Ga2InAl5Te3Se5 [Pm] was studied in r2SCAN+D3(BJ), where its density ρ equals 4.364 g/cm³, its average nearest-neighbor distance ⟨dNN⟩ equals 2.501 Å, its a-axis lattice constant equals 6.769 Å, its unit-cell edge length b equals 3.909 Å, its conventional unit cell angle β equals 90.01 ° and its mean In–neighbor distance (4 nearest neighbors) equals 2.662 Å.
Within PBEsol, PtPdRb4C4 [C2/m] is found to have a density ρ of 4.457 g/cm³, an average nearest-neighbor distance ⟨dNN⟩ of 2.153 Å, an a-axis lattice constant of 13.94 Å, a unit-cell edge length b of 5.341 Å, a length of lattice vector c of 9.249 Å and a conventional unit cell angle β of 131.6 °.
AlGa3As4 [Pm-3m] was studied in PBE, where its density ρ equals 5.728 g/cm³, its average nearest-neighbor distance ⟨dNN⟩ equals 2.688 Å, its a-axis lattice constant equals 5.376 Å, its mean Al–neighbor distance (6 nearest neighbors) equals 2.688 Å and its mean Ga–neighbor distance (6 nearest neighbors) equals 2.688 Å.
Within PBE, Al2AsP [P-4m2] is found to have a density ρ of 2.996 g/cm³, an average nearest-neighbor distance ⟨dNN⟩ of 2.418 Å, a mean P–neighbor distance (4 nearest neighbors) of 2.403 Å and a mean As–neighbor distance (4 nearest neighbors) of 2.462 Å.
CuAg2NaI4 [P-42m] was studied in PBE, where its density ρ equals 4.670 g/cm³, its average nearest-neighbor distance ⟨dNN⟩ equals 2.760 Å, its a-axis lattice constant equals 6.688 Å, its length of lattice vector c equals 6.439 Å, its mean Na–neighbor distance (4 nearest neighbors) equals 3.045 Å and its mean Ag–neighbor distance (4 nearest neighbors) equals 2.885 Å.
Al7InGa2P10 [Pm] was studied in PBE, where its density ρ equals 2.924 g/cm³, its average nearest-neighbor distance ⟨dNN⟩ equals 2.387 Å, its a-axis lattice constant equals 6.796 Å, its unit-cell edge length b equals 3.926 Å, its length of lattice vector c equals 16.18 Å and its conventional unit cell angle β equals 98.02 °.
Li2BrCl [P4/mmm] was studied in PBEsol, where its density ρ equals 2.965 g/cm³, its average nearest-neighbor distance ⟨dNN⟩ equals 2.621 Å, its mean Cl–neighbor distance (6 nearest neighbors) equals 2.625 Å and its mean Br–neighbor distance (6 nearest neighbors) equals 2.625 Å.
In2Al2P2AsSb [Pm] was studied in r2SCAN, where its density ρ equals 4.373 g/cm³, its average nearest-neighbor distance ⟨dNN⟩ equals 2.484 Å, its a-axis lattice constant equals 7.229 Å, its unit-cell edge length b equals 4.179 Å, its length of lattice vector c equals 7.241 Å and its conventional unit cell angle β equals 109.7 °.
Within PBE, Si3C5 [P-43m] is found to have a density ρ of 3.230 g/cm³, an average nearest-neighbor distance ⟨dNN⟩ of 1.746 Å, an a-axis lattice constant of 4.202 Å, a mean C–neighbor distance (4 nearest neighbors) of 1.792 Å and a mean Si–neighbor distance (4 nearest neighbors) of 1.876 Å.
Al4GaInN6 [Cm] was studied in PBE, where its density ρ equals 4.476 g/cm³, its average nearest-neighbor distance ⟨dNN⟩ equals 1.923 Å, its a-axis lattice constant equals 11.84 Å, its unit-cell edge length b equals 3.206 Å, its length of lattice vector c equals 7.613 Å and its conventional unit cell angle β equals 104.8 °.
Within PBEsol, Ga3AlMgCdO8 [R3m] is found to have a density ρ of 5.543 g/cm³, an average nearest-neighbor distance ⟨dNN⟩ of 1.968 Å, an a-axis lattice constant of 5.990 Å, a length of lattice vector c of 14.48 Å, a mean Ga–neighbor distance (6 nearest neighbors) of 2.005 Å and a mean Al–neighbor distance (6 nearest neighbors) of 1.941 Å.
Within LDA, CsHgSbSe2S [Cmc21] is found to have a density ρ of 6.140 g/cm³, an average nearest-neighbor distance ⟨dNN⟩ of 2.734 Å, an a-axis lattice constant of 4.166 Å, a unit-cell edge length b of 15.26 Å, a length of lattice vector c of 10.98 Å and a mean Se–neighbor distance (3 nearest neighbors) of 2.756 Å.
Ga2In3AlN6 [P1] was studied in PBE, where its density ρ equals 6.085 g/cm³, its average nearest-neighbor distance ⟨dNN⟩ equals 1.992 Å, its a-axis lattice constant equals 5.464 Å, its unit-cell edge length b equals 5.854 Å, its length of lattice vector c equals 5.856 Å and its mean In–neighbor distance (4 nearest neighbors) equals 2.179 Å.
Au4N3BrCl2 [C2] was studied in PBE, where its density ρ equals 8.134 g/cm³, its average nearest-neighbor distance ⟨dNN⟩ equals 2.163 Å, its a-axis lattice constant equals 11.61 Å, its unit-cell edge length b equals 5.342 Å, its length of lattice vector c equals 7.961 Å and its conventional unit cell angle β equals 125.8 °.
Ca6As2I2ClBr3 [P-4m2] was studied in PBEsol, where its density ρ equals 3.659 g/cm³, its average nearest-neighbor distance ⟨dNN⟩ equals 2.926 Å, its a-axis lattice constant equals 5.891 Å, its length of lattice vector c equals 12.02 Å, its mean Cl–neighbor distance (4 nearest neighbors) equals 2.947 Å and its mean I–neighbor distance (4 nearest neighbors) equals 3.028 Å.
Within PBEsol, Mg3SiGe2N6 [P31m] is found to have a density ρ of 3.946 g/cm³, an average nearest-neighbor distance ⟨dNN⟩ of 1.821 Å, an a-axis lattice constant of 5.486 Å, a length of lattice vector c of 5.332 Å and a mean nearest-neighbour (NN) separation for silicon of 1.649 Å.
Within PBE, Hg2Cu2AuNaI8 [F222] is found to have a density ρ of 5.387 g/cm³, an average nearest-neighbor distance ⟨dNN⟩ of 2.713 Å, an a-axis lattice constant of 12.60 Å, a unit-cell edge length b of 12.89 Å, a length of lattice vector c of 13.39 Å and a mean Au–neighbor distance (4 nearest neighbors) of 2.848 Å.
Within PBE, NbWMo2Ge4Si4 [P1] is found to have a density ρ of 8.164 g/cm³, an average nearest-neighbor distance ⟨dNN⟩ of 2.657 Å, an a-axis lattice constant of 4.699 Å, a unit-cell edge length b of 6.575 Å, a length of lattice vector c of 6.627 Å and a mean W–neighbor distance (10 nearest neighbors) of 2.701 Å.
Within PBE, Al2GaInP3N [Pm] is found to have a density ρ of 3.688 g/cm³, an average nearest-neighbor distance ⟨dNN⟩ of 2.185 Å, an a-axis lattice constant of 6.558 Å, a unit-cell edge length b of 3.828 Å, a length of lattice vector c of 6.583 Å and a conventional unit cell angle β of 109.8 °.
Within PBEsol, Na3LiCu4O4 [Imm2] is found to have a density ρ of 3.862 g/cm³, an average nearest-neighbor distance ⟨dNN⟩ of 1.955 Å, an a-axis lattice constant of 4.616 Å, a unit-cell edge length b of 8.451 Å, a length of lattice vector c of 8.689 Å and a mean Li–neighbor distance (4 nearest neighbors) of 2.200 Å.
Within PBE, Sn3TiO8 [R-3] is found to have a density ρ of 6.651 g/cm³, an average nearest-neighbor distance ⟨dNN⟩ of 2.035 Å, an a-axis lattice constant of 7.178 Å, a length of lattice vector c of 8.930 Å, a mean Sn–neighbor distance (6 nearest neighbors) of 2.111 Å and a mean Ti–neighbor distance (6 nearest neighbors) of 2.006 Å.
Sn3Ge3P8 [P-6] was studied in PBEsol, where its density ρ equals 3.797 g/cm³, its average nearest-neighbor distance ⟨dNN⟩ equals 2.372 Å, its a-axis lattice constant equals 10.48 Å, its length of lattice vector c equals 3.778 Å and its mean P–neighbor distance (3 nearest neighbors) equals 2.428 Å.
Sr2TiNbO6 [Fm-3m] was studied in PBE, where its density ρ equals 5.335 g/cm³, its average nearest-neighbor distance ⟨dNN⟩ equals 2.161 Å, its a-axis lattice constant equals 8.005 Å, its mean Nb–neighbor distance (6 nearest neighbors) equals 2.011 Å and its mean Ti–neighbor distance (6 nearest neighbors) equals 1.992 Å.
Sn6SiGe3 [Pm] was studied in r2SCAN, where its density ρ equals 5.339 g/cm³, its average nearest-neighbor distance ⟨dNN⟩ equals 2.616 Å, its a-axis lattice constant equals 7.576 Å, its unit-cell edge length b equals 4.403 Å, its length of lattice vector c equals 18.04 Å and its conventional unit cell angle β equals 97.84 °.